Computed values

- Ta<sub>2</sub>Te<sub>3</sub>(20-1) [C2/m] contact on AlInAs<sub>2</sub>(100) [P-4m2] [zincblende (110)]: r2SCAN+rVV10 with HSE06 band edges (remark: this method failed a lab check: a barrier's change between two metals on one substrate) electron barrier 0.955 eV, hole barrier 0.443 eV